Computed values

Compound	Space group	System	Functional	Result
Pt2Mo-type Ni₂V	Immm, orthorhombic	-	PET-OMat-S (machine-learned potential)	Hill shear modulus 80.51 GPa; VRH-averaged elastic modulus E 212.8 GPa; Poisson's ratio (Voigt–Reuss–Hill average) 0.322; longitudinal sound velocity v_l (polycrystalline) 6.124 km s⁻¹; S-wave velocity of the polycrystalline material 3.141 km s⁻¹; Debye temperature Θ_D from the average sound velocity 465.1 K
GaZr₃C	Cmcm, orthorhombic	-	SevenNet-0 (machine-learned potential)	Hill shear modulus 34.34 GPa; VRH-averaged elastic modulus E 92.77 GPa; highest phonon frequency at q = 0 for the cell used in the calculation 569.5 cm-1; Poisson's ratio (Voigt–Reuss–Hill average) 0.351; longitudinal sound velocity v_l (polycrystalline) 4.771 km s⁻¹; S-wave velocity of the polycrystalline material 2.287 km s⁻¹
Y₂SrSe₂S₂	P2/m, monoclinic	periodic 1/1 multilayer	PET-MAD-S 1.6+D3(BJ) (machine-learned potential)	Hill shear modulus 31.04 GPa; VRH-averaged elastic modulus E 75.85 GPa; highest phonon frequency at q = 0 for the cell used in the calculation 278.2 cm-1; Poisson's ratio (Voigt–Reuss–Hill average) 0.222; longitudinal sound velocity v_l (polycrystalline) 4.618 km s⁻¹; S-wave velocity of the polycrystalline material 2.761 km s⁻¹
W₆CrV	Pmmm, orthorhombic	periodic 1/1 multilayer	SevenNet-0 (machine-learned potential)	Hill shear modulus 38.32 GPa; VRH-averaged elastic modulus E 110.1 GPa; Poisson's ratio (Voigt–Reuss–Hill average) 0.437; longitudinal sound velocity v_l (polycrystalline) 4.590 km s⁻¹; S-wave velocity of the polycrystalline material 1.536 km s⁻¹; Debye temperature Θ_D from the average sound velocity 209.1 K
Cu₂Ir₂RuAgNb₂	Pmmm, orthorhombic	periodic 1/1 multilayer	PET-MAD-S 1.6 (machine-learned potential)	Hill shear modulus 65.85 GPa; VRH-averaged elastic modulus E 178.6 GPa; Poisson's ratio (Voigt–Reuss–Hill average) 0.356; longitudinal sound velocity v_l (polycrystalline) 4.799 km s⁻¹; S-wave velocity of the polycrystalline material 2.269 km s⁻¹; Debye temperature Θ_D from the average sound velocity 310.3 K
Ba₂KCsSb₂	P3̄m1, trigonal	periodic 1/1 multilayer	DFT-PBEsol	Hill shear modulus 15.08 GPa; VRH-averaged elastic modulus E 37.27 GPa; highest phonon frequency at q = 0 for the cell used in the calculation 112.0 cm-1; Poisson's ratio (Voigt–Reuss–Hill average) 0.235; longitudinal sound velocity v_l (polycrystalline) 2.975 km s⁻¹; S-wave velocity of the polycrystalline material 1.750 km s⁻¹
Al₃RuLa	Pm3̄m, cubic	-	MACE-MPA-0 (machine-learned potential)	Hill shear modulus 52.69 GPa; VRH-averaged elastic modulus E 133.0 GPa; elastic modulus C11 259.5 GPa; elastic modulus C12 10.34 GPa; elastic modulus C44 27.02 GPa; Poisson's ratio (Voigt–Reuss–Hill average) 0.263
Mn₄TiTaB₂	C2/m, monoclinic	periodic 2/2 multilayer	MACE-MPA-0 (machine-learned potential)	Hill shear modulus 117.7 GPa; VRH-averaged elastic modulus E 299.7 GPa; Poisson's ratio (Voigt–Reuss–Hill average) 0.273; longitudinal sound velocity v_l (polycrystalline) 6.507 km s⁻¹; S-wave velocity of the polycrystalline material 3.636 km s⁻¹; Debye temperature Θ_D from the average sound velocity 542.5 K